Calculations on the Si_C defect near the SiO2/4H-SiC(11-20) interface after nitridation of the SiO2 (site coordinated to 4 Si in the 4H-SiC layer, at a distance of 5.3 Å from interface 2) with r2SCAN (remark: one site in one model; the same calculation in HSE06 missed its lab check) yield an effective U for charge state +1 of 0.40 eV.